loss of one H atom from adsorbed CH2CHCCH2 to the Rh(111) surface, leaving CH2CCHCH* and H* by rev-vdW-DF2 => C-H distance in the transition state (breaking bond) 1.58 Å, magnitude of the transition state's imaginary frequency (rigid slab) 792 cm-1, net Bader charge on the adsorbate in the transition state -0.37 e, zero-point correction to the forward barrier -0.14 eV
loss of one H atom from adsorbed CH2CHC(O)CHC to the Ru(0001) surface, leaving CHCHC(O)CHC* and H* by rev-vdW-DF2 => C-H distance in the transition state (breaking bond) 1.59 Å, magnitude of the transition state's imaginary frequency (rigid slab) 833 cm-1, net Bader charge on the adsorbate in the transition state -1.27 e, zero-point correction to the forward barrier -0.16 eV
cyclo[C(CHCH)CHCHCHCHCH]* + O* → cyclo[C(CHCH)CCHCHCHCH]* + OH* on Mo(321) by rev-vdW-DF2 (remark: the barrier may be too low, as DFT didn't follow the whole path) => C-H distance in the transition state (breaking bond) 1.71 Å, H-O distance in the transition state (forming bond) 1.08 Å, magnitude of the transition state's imaginary frequency (rigid slab) 301 cm-1, net Bader charge on the adsorbate in the transition state -2.73 e, zero-point correction to the forward barrier -0.12 eV